First-principles data

Zr3Ti3GaBi2 in P-62m by r2SCAN -> electronic DOS in a window of about ±0.4 eV centered on the Fermi energy 0.456 states/eV per atom
orthorhombic Mn2PdAu3 in Cmmm, neutral vacancy on the gold sublattice (next to 4 Au, 6 Mn and 2 Pd), 36-atom cell by N12 -> electronic DOS in a window of about ±0.4 eV centered on the Fermi energy 0.631 states/eV per atom, net spin magnetisation per cell 0.000 μ_B, largest local magnetic moment (spin contribution) 3.876 μ_B
Ti3VO8 in Immm by PBEsol -> electronic DOS in a window of about ±0.4 eV centered on the Fermi energy 0.308 states/eV per atom, spin polarisation of the electronic states near the Fermi level 79.08 %, largest local magnetic moment (spin contribution) 0.831 μ_B, energy of mixing ΔE_mix (reference states: VO2 and TiO2, both in space group Pnnm) 24.71 meV per atom
paramontroseite vanadium(IV) oxide, hafnium substituting for vanadium, 1 in 8 by r2SCAN+D3(BJ)-ATM (remark: doubtful: the cells may differ in a second way, such as a distortion that only some of them made, so their differences needn't come from the stated change) -> electronic DOS in a window of about ±0.4 eV centered on the Fermi energy 0.379 states/eV per atom, largest local magnetic moment (spin contribution) 1.083 μ_B
Rh2PtIn in P4/mmm by WC -> electronic DOS in a window of about ±0.4 eV centered on the Fermi energy 0.947 states/eV per atom
tetragonal Pt9CuZn2 in P4/mmm, lithium substituting for zinc, 1 in 8 by HSE06 -> electronic DOS in a window of about ±0.4 eV centered on the Fermi energy 0.591 states/eV per atom
CaLa3Se4 in Pm-3m, neutral Se-on-Ca antisite, 32-atom cell by HISS -> electronic DOS in a window of about ±0.4 eV centered on the Fermi energy 0.254 states/eV per atom
cubic Pd6BiO8 in Fm-3m, neutral bismuth-on-palladium antisite defect, 30-atom cell by BLYP -> electronic DOS in a window of about ±0.4 eV centered on the Fermi energy 0.217 states/eV per atom
orthorhombic Ba5GaSi2 in Fmmm by MS0 -> electronic DOS in a window of about ±0.4 eV centered on the Fermi energy 0.824 states/eV per atom
tetragonal Sc2IrRhPt2Zn2 in P-4m2 by rVV10 -> electronic DOS in a window of about ±0.4 eV centered on the Fermi energy 0.398 states/eV per atom
orthorhombic Co6Mg3AlSi2 in Immm by WC -> electronic DOS in a window of about ±0.4 eV centered on the Fermi energy 0.408 states/eV per atom
cubic ordered Si0.5Sn0.375Ge0.125 in P-43m, carbon substituting for germanium, 1 in 4 by r2SCAN -> electronic DOS in a window of about ±0.4 eV centered on the Fermi energy 0.046 states/eV per atom